Calculated properties

Calculations on a Zn atom (neighbours O at 1.96, 1.97 and 2.22 Å; nearest metal Zn at 2.60 Å; 2.19 Å from the defect) with the most spin in its sphere at an O vacancy holding one H (charge 0; as H on metal; the missing O was bonded to 4 Zn; nearest metals Zn at 1.9 Å, Zn at 1.9 Å, Zn at 2.2 Å, Zn at 2.7 Å and Zn at 2.9 Å) in amorphous Ga-Zn mixed oxide with a molar Ga-to-Zn ratio of 1:5 with LAK on r2SCAN geometries (remark: a learned potential made the glass; it may ionize in a larger cell; this form is never the stable one in HSE06) yield a s-projected atomic spin population (PAW sphere) of 0.080 electrons, a p-projected spin density integrated over the atomic PAW sphere of 0.057 electrons and an on-site d spin population (PAW sphere) of 0.005 electrons.
Calculations on a Ga atom (neighbours O at 1.78, 1.85, 1.86 and 1.88 Å; nearest metal Ga at 3.05 Å; 2.3 Å from the defect) at an O vacancy with two H 3.8 and 4.0 Å away (charge +1; as unbonded H and H on metal; the missing O was bonded to 3 Ga; the metals nearest to the vacant site are Ga at 1.7 Å, Ga at 2.1 Å, Ga at 2.5 Å, Ga at 3.0 Å and Ga at 3.4 Å) in amorphous Ga-Zn mixed oxide with a molar Ga-to-Zn ratio of 5:1 with LAK on r2SCAN geometries (remark: a learned potential made the glass; this form is never the stable one in HSE06) yield a s-projected atomic spin population (PAW sphere) of -0.006 electrons, a p-projected spin density integrated over the atomic PAW sphere of -0.007 electrons and an on-site d spin population (PAW sphere) of 0.006 electrons.
Calculations on an O atom (neighbours Zn at 1.87 Å (which has 3 O), Zn at 1.95 Å (3 O), Zn at 1.98 Å (4 O); 3.16 Å from the defect) at an O vacancy with one H 2.0 Å away (charge 0; as H on metal; the missing O was bonded to 4 Zn; the metals nearest to the vacant site are Zn at 1.9 Å, Zn at 1.9 Å, Zn at 2.3 Å, Zn at 2.4 Å and Zn at 3.4 Å) in amorphous In-Zn oxide (In:Zn = 1:5) with LAK on r2SCAN geometries (remark: a learned potential made the glass; it may ionize in a larger cell; this form is never the stable one in HSE06) yield a s-projected atomic spin population (PAW sphere) of 0.008 electrons and a p-projected spin density integrated over the atomic PAW sphere of 0.061 electrons.
With HSE06 on r2SCAN geometries, we obtain for a Ga atom (neighbours O at 1.87, 1.88, 1.90 and 2.02 Å; nearest metal Zn at 2.83 Å; 1.85 Å from the defect) at an O vacancy with one H 3.7 Å away (charge 0; as H on metal; the missing O was bonded to 1 In and 2 Ga; the metals nearest to the vacant site are In at 1.7 Å, Ga at 1.8 Å, In at 2.7 Å, Ga at 2.8 Å and Ga at 3.2 Å) in amorphous In-Ga-Zn-O (In:Ga:Zn = 1:2:1) (remark: a learned potential made the glass; it may ionize in a larger cell; this form is never the stable one in HSE06) a s-projected atomic spin population (PAW sphere) of 0.046 electrons, a p-projected spin density integrated over the atomic PAW sphere of 0.043 electrons and an on-site d spin population (PAW sphere) of 0.013 electrons.
Calculations on an In atom (neighbours O at 2.11, 2.14, 2.16 and 2.19 Å; H at 2.33 Å; nearest metal Ga at 2.85 Å; 2.17 Å from the defect) with the most spin in its sphere at an O vacancy with one H 2.8 Å away (charge 0; as H on metal; the missing O was bonded to 1 In and 2 Ga; the metals nearest to the vacant site are Ga at 2.1 Å, In at 2.2 Å, Ga at 2.6 Å, In at 2.8 Å and Ga at 3.2 Å) in amorphous In-Ga mixed oxide with a molar In-to-Ga ratio of 1:5 with LAK on r2SCAN geometries (remark: a learned potential made the glass; this form is never the stable one in HSE06) yield a s-projected atomic spin population (PAW sphere) of 0.151 electrons, a p-projected spin density integrated over the atomic PAW sphere of 0.074 electrons and an on-site d spin population (PAW sphere) of 0.006 electrons.
Calculations on an H atom (neighbours Ga at 1.64 Å (which has 3 O), In at 2.20 Å (5 O); nearest O at 2.59 and 2.75 Å) at an O vacancy holding one H (charge 0; as H on metal; the missing O was bonded to 1 In and 2 Ga; nearest metals Ga at 1.7 Å, Ga at 1.9 Å, In at 2.4 Å, Ga at 3.4 Å and Zn at 3.5 Å) in amorphous In-Ga-Zn-O (In:Ga:Zn = 1:4:1) with HSE06 on r2SCAN geometries (remark: a learned potential made the glass; it may ionize in a larger cell; this form is never the stable one in HSE06) yield a s-projected atomic spin population (PAW sphere) of 0.025 electrons.
With HSE06 on r2SCAN geometries, we obtain for an H atom (neighbours Ga at 1.63 Å (which has 3 O), Ga at 2.03 Å (3 O); nearest O at 2.85 and 2.93 Å) at an O vacancy holding one H (charge 0; as H on metal; the missing O was bonded to 3 Ga; nearest metals Ga at 1.9 Å, Ga at 2.0 Å, Ga at 2.4 Å, Zn at 2.9 Å and Zn at 3.4 Å) in amorphous Ga-Zn mixed oxide with a molar Ga-to-Zn ratio of 1:1 (remark: a learned potential made the glass; it may ionize in a larger cell; this form is never the stable one in HSE06) a s-projected atomic spin population (PAW sphere) of -0.010 electrons.
With HSE06 on r2SCAN geometries, we obtain for an In atom (neighbours O at 2.09, 2.10, 2.11 and 2.18 Å; nearest metal In at 3.24 Å; 2.22 Å from the defect) with the most spin in its sphere at an O vacancy with one H 2.8 Å away (charge 0; as H on metal; the missing O was bonded to 1 Ga and 3 Zn; the metals nearest to the vacant site are Zn at 1.9 Å, In at 2.2 Å, Zn at 2.6 Å, Zn at 2.7 Å and Zn at 3.1 Å) in amorphous phase of InGaZnO₄ (3 K/ps quench) (remark: a learned potential made the glass; it may ionize in a larger cell; this form is never the stable one in HSE06) a s-projected atomic spin population (PAW sphere) of 0.063 electrons, a p-projected spin density integrated over the atomic PAW sphere of 0.039 electrons and an on-site d spin population (PAW sphere) of 0.010 electrons.